First-principles data

crystal	symmetry	system	functional	remark	result
gaseous ScCl(OtBu)	-	name: (tert-butoxo)chloroscandium	ωB97M-V//ωB97X-D3(BJ)	not checked against measurements	adiabatic electron affinity 1.03 eV
amorphous ternary oxide containing indium and zinc in a mole ratio of 1 to 3	-	Zn atom (bonded to 4 O and 1 H; to 4 O without the defect; 1.73 Å from the defect) at two interstitial H from a split H2 (charge 0; as one H on metal and a hydroxyl; the metals nearest to either H are Zn at 1.6 Å, Zn at 1.7 Å, Zn at 2.5 Å, Zn at 2.5 Å and In at 2.7 Å)	r2SCAN	such values missed their lab check; a learned potential made the glass; includes a lasting rearrangement of the glass	quadrupole coupling C_Q of ⁶⁷Zn -20.2 MHz; field-gradient asymmetry η 0.87
SiO2	P42/mnm	rutile-type structure, in tension along [001], other stresses relaxed	HSE06 on r²SCAN geometries	past the first instability in r2SCAN; on a coarse k-mesh that may miss the band edges	band gap (at r2SCAN's highest stress) 4.99 eV
gaseous Sn(SiH3)3	-	name: tris(silyl)tin	G0W0@ωB97X-D3(BJ)//ωB97X-D3(BJ)	not checked against measurements	binding energy of occupied level 1 (counted from the highest, with levels of like energy grouped) 7.6 eV; binding energy of occupied level 2 (counted from the highest, with levels of like energy grouped) 9.6 eV; binding energy of occupied level 3 (counted from the highest, with levels of like energy grouped) 9.8 eV; binding energy of occupied level 4 (counted from the highest, with levels of like energy grouped) 12.6 eV; binding energy of occupied level 5 (counted from the highest, with levels of like energy grouped) 12.8 eV; binding energy of occupied level 6 (counted from the highest, with levels of like energy grouped) 14.1 eV
(100) face of TiC with no adsorbed species	-	recoil ejection of Ti from the surface, kick along the outward normal to the Ti atom, which has 5 Ti-C bonds to the surface and lies 0.10 Å below the highest atom, 0.75 nm² cell at 0 K	r²SCAN molecular dynamics	not checked against measurements; the free atom's calculated spin isn't the real one's; from the kinematics of one elastic head-on hit from behind, so not a sputtering threshold	minimum He ion energy to give the threshold recoil 55.1 eV; minimum Ne ion energy to give the threshold recoil 18.8 eV; minimum Ar ion energy to give the threshold recoil 15.8 eV; minimum Kr ion energy to give the threshold recoil 17.0 eV; minimum Xe ion energy to give the threshold recoil 20.0 eV; minimum electron energy to give the threshold recoil 271 keV
amorphous phase of In-Ga-Zn-O with 1:1:2 cation stoichiometry	-	Zn atom (bonded to 3 O; 3.01 Å from the defect) at an O vacancy holding one H (charge -1; as H on metal; the missing O was bonded to 1 In, 1 Ga and 2 Zn; nearest metals In at 1.7 Å, Zn at 2.1 Å, Zn at 2.2 Å, Ga at 2.6 Å and Ga at 3.5 Å)	LAK on r²SCAN geometries	such values missed their lab check; a learned potential made the glass; metals trap two of the electrons, and in HSE06 such forms are almost never as stable as charge +1	quadrupole coupling C_Q of ⁶⁷Zn 54.9 MHz
(10-10) slab in vacuum with 6 cation layers cleaved from bulk wurtzite ZnO (space group P6_3mc)	-	2×1 cell, bare, doped with 1 Mg for Zn per 34 Å² cell, dopants in the outermost cation layer	PBEsol on r²SCAN+rVV10 geometries	the same calculation in r2SCAN+rVV10 missed its lab check	segregation energy from the film's middle (negative if favorable) 0.030 eV per Mg
(111) face of bare platinum	-	ordered monolayer of the phosphonic acid C18H39O3P (R-PO(OH)2 → RPO3H* + ½ H2, R = octadecyl), 5 molecules per nm², 1 per cell	rev-vdW-DF2	not checked against measurements; includes a rearrangement of the surface	reaction energy per molecule (from the uncoated surface and the gas, negative if favourable) -2.18 eV; reaction energy per area (from the uncoated surface and the gas, negative if favourable) -10.9 eV/nm²
gas-phase ligand-exchange reaction WH2(O)F2 + AlH3 → WH3(O)F + AlH2F	-	-	ωB97X-D3(BJ)	-	W-F distance (reacting bond in the first reactant) 1.87 Å; W-F Mayer bond order (reacting bond in the first reactant) 0.96; Hirshfeld charge on the W in the first reactant 0.80 e; Al-H distance (reacting bond in the second reactant) 1.59 Å; Al-H Mayer bond order (reacting bond in the second reactant) 0.95; Hirshfeld charge on the Al in the second reactant 0.49 e
CaCu9Cd2	P4/mbm	r2SCAN structure	r²SCAN + SOC + Boltzmann transport with a constant mean free path	the same calculation in r2SCAN missed its lab check	apparent carrier density from the size of the mean Hall coefficient at 295 K 5.74 ×10²² cm⁻³; Hall mobility at 295 K per nm of mean free path 0.961 cm²/(V s)
O vacancy close to the Si(001)/Si4O5N2 interface	-	4.7 Å into the amorphous Si4O5N2 from interface 1, total charge 0, reaction: among the atoms of Si-Si + HF, a step that breaks F-H and forms Si-H and Si-F	r²SCAN+rVV10	one path at one site in one model; a more direct path may be much lower; the start is hardly a minimum; may include a change elsewhere in the stack; the reactants have a lower arrangement; not checked against measurements	forward barrier 0.00 eV
one carbon atom on suspended defect-free graphene	-	-	r²SCAN+rVV10	barely checked against measurements	binding energy (at its deepest site, against the free atom, positive if bound) 1.00 eV
initially bare NiSi(010), in the setting Pnma, whose b is the shortest axis, after adsorbing 10.6 S per nm²	-	removal of one surface atom as SiS(g), 1.13 nm² cell	r²SCAN+rVV10	not checked against measurements; a rebuilt layer, which a real surface needn't reach; an upper bound; the starting surface has a lower form	removal energy (at the easiest site found, with any ligands taken from the surface) 3.34 eV
reaction Sc(Me-amd)(Cp)* → Sc(Cp)* + Me-amd* on Sc/Si-terminated ScSi(010) (axes c < a < b)	-	Me-amd: N,N'-dimethylacetamidinate	rev-vdW-DF2	this method puts whole depositions too far uphill	reaction energy (each species adsorbed separately) 1.40 eV
diamond cubic Si	Fd-3m	Ga on Si's site next to interstitial Mn, charge +1, spin 5/2, about C3v symmetry, nucleus: Si with 4 Si at 2.34 to 2.36 Å, 4.86 Å from the atom with the most spin, mean of 3 alike	PBEsol on HSE06 geometries	the isotropic part lacks core polarization	isotropic ²⁹Si hyperfine coupling a -3.85 MHz; axial ²⁹Si hyperfine coupling b (A∥ = a + 2b) -1.03 MHz
SiO2 on the polar faces of 4H-SiC	-	C atom (bonded to 1 F at 1.42 Å and 3 Si at 1.87 to 1.89 Å; bonded to the added F; 0.9 Å into the 4H-SiC from the interface at the C face (000-1) of 4H-SiC) at a C dangling bond (backed by three Si) with added F (charge 0; 0.2 Å into the 4H-SiC from the interface at the C face (000-1) of 4H-SiC) in a stack	HSE06 ΔSCF	atoms' shifts narrowly missed their lab check; one small model of the interface	core-level C 1s binding-energy shift (relative to the same atom without the defect) 1.98 eV
the transition state of the gas-phase reaction CoCp2 + C6H5OH → Co(OC6H5)Cp + CpH	-	doublet path; second reactant: a molecular model of a phenolic hydroxyl; surface modeled: an oxidised carbon mask, or a resist	ωB97X-D3(BJ)	-	H-C distance (forming bond) 1.33 Å; H-C Mayer bond order (forming bond) 0.53
anatase TiO2	I41/amd	Cr on Ti's site, net spin 1 μB at charge +3 and 2 μB at charge +2	HISS	the same atoms are lower as another defect; the spin is unsure; such barriers missed their lab check, and real ones can be far lower	Marcus capture barrier (electron capture at charge +3) 1.33 eV
a shorted capacitor of polar (Pca21) Hf0.5Zr0.5O2 (001) between Hf(0001) electrodes	-	8 cation planes thick, ordered alloy, hcp Hf strained to fit the film, abrupt single-domain model, polarization counted from cubic fluorite, polarized from bottom to top, with one O moved from the film's outermost layer into the electrode at the bottom interface, one per 79 Å², neutral cell	r²SCAN+rVV10	not checked against measurements; the electrode is strained by up to 5.1%	number of electrons that the defect gives the bottom electrode's own atoms (Bader) -0.41; number of electrons that the defect gives the top electrode's own atoms (Bader) -0.10; Bader charge of the moved O -1.47 e; depth of the moved O past the electrode's first metal plane 1.23 Å
the reaction Al(CH3CH(CH2)CH3)3* → Al(CH3CH(CH2)CH3)2* + CH3CH(CH2)CH3* on Al-terminated θ-CuAl2(001) precovered with 1.6 dmap per nm²	-	1.83 nm² cell, dmap: 1-dimethylamino-2-propoxide	harmonic transition-state theory on rev-vdW-DF2	this method missed its lab check on clean surfaces' barriers; the surface itself rearranges; the layer rearranges into a higher form than its reference, and a lower one may exist; may be too fast, as any rise to the separated fragments isn't counted	log10 of the reaction probability per collision from the gas (300 °C, if the layer doesn't block it) -2.9
β-Ga2O3	-	Li interstitial paired with a substitutional Al impurity at the Ga site, charge +1, on the Ga site with 6 O at 1.94 to 2.07 Å, atom: Al with 6 O at 1.87 to 1.99 Å, part of the defect	HSE06 ΔSCF on r²SCAN geometries	such values missed their lab check, which had only other elements	core-level Al 2p binding-energy shift (relative to Al on Ga's site at charge 0) 0.41 eV
amorphous Ga-Zn oxide (Ga:Zn = 5:1)	-	O atom (bonded to 2 Ga; to 2 Ga and 1 Zn without the defect; 1.55 Å from the defect) at interstitial H (charge -1; as a hydroxyl; nearest metals Ga at 2.3 Å, Ga at 2.4 Å, Ga at 2.4 Å, Zn at 2.7 Å and Ga at 3.1 Å)	HSE06 on r²SCAN geometries	such values missed their lab check; a learned potential made the glass; metals trap two of the electrons; includes a lasting rearrangement of the glass	quadrupole coupling C_Q of ¹⁷O 4.30 MHz
polar orthorhombic HfO2	Pca21	substitutional Si impurity at the Hf site paired with a substitutional F impurity at the O site, charge +1, at a 3-fold site of O, C1 symmetry, local vibrational mode: the highest of 3	r2SCAN	-	share of the mode's kinetic energy (on the defect's Si) 0.44; share of the mode's kinetic energy (on an O 1.62 Å from the defect's Si) 0.36; share of the mode's kinetic energy (on an O 1.64 Å from the defect's Si) 0.14; share of the mode's kinetic energy (on an O 1.63 Å from the defect's Si) 0.02
TiN(100) (clean surface)	-	surface Ti atom (bonded to 5 N, and to C of the adsorbate; 0.1 Å above the adsorbate-free surface's top heavy atom) beside the adsorbed product of the step AlMe3 → AlMe2* + Me*, coverage 0.86 per nm²	r²SCAN on r²SCAN+rVV10 geometries	the program warned about the relaxation's electronic state; the product may have lower forms	Bader charge of Ti (ground state) 1.93 e; Bader charge of Ti (with the core hole, counting its charge) 1.55 e